Simulation summary

formula, space group, case, functional, remark, result
rhombohedral Al₃AsSe₃, "R3m, No. 160", temperature: 300, r²SCAN+rVV10, -, "largest eigenvalue of κ_lat (r2SCAN, phonon BTE, T = 300 K) 16.26 W m⁻¹ K⁻¹; κL (avg., isotopically pure, 300 K, r2SCAN-BTE) 15.70 W m⁻¹ K⁻¹; r2SCAN BTE 4ph share of heat-carrying phonon scattering at T = 300 K 5.7 %; phonon mean-free-path at a normalised accumulated thermal conductivity of 0.5 at 300 K (Peierls–Boltzmann equation, r²SCAN) 105.1 nm; κL along a at 300 K (BTE, r2SCAN) 14.26 W m⁻¹ K⁻¹; lattice thermal conductivity along the b axis at 300 K (BTE, r2SCAN) 14.26 W m⁻¹ K⁻¹"
orthorhombic ordered Ge₀.₁₂₅Si₀.₈₇₅O₂, "Cmmm, No. 65", temperature: 300, r2SCAN, -, "κph ∥ c (300 K, BTE, r2SCAN) 77.00 W m⁻¹ K⁻¹"
rhombohedral Ti₂GaLiO₆, "R3, No. 146", -, r²SCANh, without LO-TO splitting, highest Γ-point phonon frequency 817 1/cm
monoclinic Nb₂TiS₉, "P2₁/m, No. 11", -, "r²SCAN, from the optical spectrum", -, "ωp,intra 4.53 eV"
orthorhombic PdNiO₂, "Pmna, No. 53", -, r²SCAN+U, -, formation energy -0.85 eV per atom
trigonal TiTeS, "P3m1, No. 156", -, r²SCAN+rVV10, -, rigidity modulus 22 GPa; elastic modulus 53 GPa
monoclinic BaO₆, "C2/c, No. 15", -, "Meep, on r²SCAN with the gap of HSE06", -, ER of the wire-grid polarizer (WGP) at 193 nm 8.8 dB; transmission of the wire grid at 193 nm 58 %
rhombohedral GeAsTe₃, "R-3, No. 148", "temperature: 600, bands: hse06, carriers: holes, doping: 19", phonons at Γ and the response to a field (r²SCAN+rVV10), -, DC dielectric constant specified in the AMSET settings 50.6; effective polar phonon energy 16 meV